Computed values

Formula & Symmetry & System & Functional & Result \\
\hline
monoclinic Ta2Nb2AsP3 & Cm, #8 & +2.4% biaxial strain in the (010) plane, other dimensions held & DFT-PBEsol & avg. NN distance rNN 2.560 Å; minimum first-shell distance around Nb 2.558 Å; d_max from Nb to its first coordination shell 2.642 Å \\
rhombohedral In2SeS & R3m, #160 & +1.12% shear strain between [1-100] and [0001] & PBE+D3(BJ) & avg. NN distance rNN 2.597 Å; minimum first-shell distance around Se 2.640 Å; d_max from Se to its first coordination shell 2.641 Å \\
rhombohedral GeBi2Te4 & R3m, #160 & on the lattice of GeIn2Te4 & r²SCAN+rVV10 & avg. NN distance rNN 2.976 Å; Bi-site bond length averaged over the 6 nearest neighbours 3.105 Å \\
tetragonal Sr2NbTiO6 & P4/mmm, #123 & +4.5% biaxial strain in the (100) plane, other dimensions held & DFT (LDA) & avg. NN distance rNN 2.154 Å; minimum first-shell distance around O 1.966 Å; d_max from O to its first coordination shell 2.054 Å \\
Ni4SiGeO8 & F-43m & -4.5% biaxial strain in the (001) plane, other dimensions held & DFT-PBE & avg. NN distance rNN 1.780 Å; minimum first-shell distance around O 1.642 Å; d_max from O to its first coordination shell 1.762 Å \\
In2S3 & R-3c & +2% biaxial strain in the (10-10) plane, other dimensions held & DFT-PBE & avg. NN distance rNN 2.622 Å; minimum first-shell distance around S 2.618 Å; d_max from S to its first coordination shell 2.786 Å \\
Nb3S4Se2 & - & 2D sheet & DFT-PBE & avg. NN distance rNN 2.508 Å; distance between the outermost atomic planes 3.295 Å; cell length a 5.863 Å; Nb-site bond length averaged over the 6 nearest neighbours 2.526 Å \\
SbVSe4 & P-6m2 & on the lattice of SbVS4 & PBE+D3(BJ) & avg. NN distance rNN 2.600 Å; Se-site bond length averaged over the 3 nearest neighbours 2.600 Å \\
cubic SiGe7 & P-43m, #215 & +1.6% biaxial strain in the (111) plane, other dimensions held & DFT-PBEsol & avg. NN distance rNN 2.454 Å; minimum first-shell distance around Ge 2.434 Å; d_max from Ge to its first coordination shell 2.487 Å \\
YIn2N3 & Immm & +1.6% biaxial strain in the (001) plane, other dimensions held & DFT-PBE & avg. NN distance rNN 2.366 Å; minimum first-shell distance around N 2.348 Å; d_max from N to its first coordination shell 2.463 Å \\
Sn3S2Se4 & - & 2D sheet, -0.8% biaxial strain in its plane & DFT-PBEsol & avg. NN distance rNN 2.627 Å; distance between the outermost atomic planes 3.258 Å; minimum first-shell distance around Se 2.677 Å; d_max from Se to its first coordination shell 2.704 Å \\
delta2-MoN & - & +1% biaxial strain in the (0001) plane, other dimensions held & DFT-PBEsol & avg. NN distance rNN 2.172 Å; minimum first-shell distance around N 2.172 Å; d_max from N to its first coordination shell 2.172 Å \\
orthorhombic SnO & Pmn21, #31 & +0.75% shear strain between [001] and [100] & PBE+D3(BJ) & avg. NN distance rNN 2.153 Å; minimum first-shell distance around O 2.153 Å; d_max from O to its first coordination shell 2.170 Å \\
cubic V4CN3 & Pm-3m, #221 & -3.6% uniaxial strain along [001], other dimensions held & DFT (r2SCAN) & avg. NN distance rNN 1.984 Å; minimum first-shell distance around V 1.984 Å; d_max from V to its first coordination shell 2.058 Å \\
monoclinic Fe3Se4 & C2/m, #12 & no spin & DFT-PBEsol & avg. NN distance rNN 2.346 Å \\
RbFe2O6 & Fd-3m & on the lattice of RbOs2O6 & DFT-PBEsol & avg. NN distance rNN 2.038 Å; Fe-site bond length averaged over the 6 nearest neighbours 1.892 Å \\
InGaS2 & - & sheet, +1.5% uniaxial strain in its plane, at right angles to a shortest lattice vector & DFT-PBEsol & avg. NN distance rNN 2.431 Å; distance between the outermost atomic planes 4.891 Å; minimum first-shell distance around S 2.374 Å; d_max from S to its first coordination shell 2.493 Å; in-plane transverse strain -0.398 % \\
Sb6SeTe8 & Cm & +3.6% shear strain between [010] and [001] & PBE+D3(BJ) & avg. NN distance rNN 2.971 Å; minimum first-shell distance around Se 2.798 Å; d_max from Se to its first coordination shell 2.858 Å \\
rhombohedral W4Cr & R-3m, #166 & -3% biaxial strain in the (11-20) plane, other dimensions held & DFT-PBE & avg. NN distance rNN 2.612 Å; minimum first-shell distance around Cr 2.609 Å; d_max from Cr to its first coordination shell 2.680 Å \\
rhombohedral Mn2STe & R3m, #160 & +2.25% shear strain between [0001] and [11-20] & DFT-PBE & avg. NN distance rNN 2.495 Å; minimum first-shell distance around S 2.400 Å; d_max from S to its first coordination shell 2.490 Å \\
PtCu4Al2 & R3m & +1.6% uniaxial strain along [0001], other dimensions held & DFT-PBEsol & avg. NN distance rNN 2.560 Å; minimum first-shell distance around Pt 2.656 Å; d_max from Pt to its first coordination shell 2.704 Å \\
trigonal AgCuAl & P3m1, #156 & +2.4% uniaxial strain along [0001], other dimensions held & DFT-PBEsol & avg. NN distance rNN 2.640 Å; minimum first-shell distance around Al 2.578 Å; d_max from Al to its first coordination shell 2.832 Å \\
Hf4SeS7 & - & 2D sheet & DFT-PBEsol & avg. NN distance rNN 2.540 Å; distance between the outermost atomic planes 3.079 Å; cell length a 7.227 Å; Hf-site bond length averaged over the 6 nearest neighbours 2.549 Å \\
orthorhombic RuCr2MoN4 & Pmm2, #25 & on the lattice of NbCr2MoN4 & DFT-PBEsol & avg. NN distance rNN 2.013 Å; Ru-site bond length averaged over the 6 nearest neighbours 2.220 Å \\
CrGeTe3 & - & 2D sheet, +2.4% biaxial strain in its plane & DFT-PBEsol & avg. NN distance rNN 2.604 Å; distance between the outermost atomic planes 3.310 Å; minimum first-shell distance around Te 2.626 Å; d_max from Te to its first coordination shell 2.749 Å \\
rhombohedral NiCoSi4 & R-3m, #166 & on the lattice of RuCoSi4 & DFT-PBE & avg. NN distance rNN 2.373 Å; Ni-site bond length averaged over the 8 nearest neighbours 2.426 Å \\
hexagonal VSeTe & P-6m2, #187 & on the lattice of MoSeTe & PBE+D3(BJ) & avg. NN distance rNN 2.590 Å; V-site bond length averaged over the 6 nearest neighbours 2.590 Å \\
In4AsSb3 & P-43m & on the lattice of Ga4AsSb3 & DFT-PBEsol & avg. NN distance rNN 2.550 Å; In-site bond length averaged over the 4 nearest neighbours 2.600 Å \\
trigonal TiNbS3Te & P3m1, #156 & on the lattice of TiReS3Te & PBE+D3(BJ) & avg. NN distance rNN 2.490 Å; Nb-site bond length averaged over the 6 nearest neighbours 2.471 Å \\
Hf2Zr3S10 & - & 2D sheet, -1.2% biaxial strain in its plane & DFT-PBE & avg. NN distance rNN 2.553 Å; distance between the outermost atomic planes 2.958 Å; minimum first-shell distance around Zr 2.562 Å; d_max from Zr to its first coordination shell 2.567 Å \\
orthorhombic Li2VNbO6 & Amm2, #38 & on the lattice of Li2TaNbO6 & DFT-PBE & avg. NN distance rNN 1.852 Å; V-site bond length averaged over the 5 nearest neighbours 1.854 Å \\
orthorhombic W2Co2CS & Pmn21, #31 & +3% uniaxial strain along [010], other dimensions held & DFT-PBE & avg. NN distance rNN 2.048 Å; minimum first-shell distance around Co 1.912 Å; d_max from Co to its first coordination shell 2.094 Å \\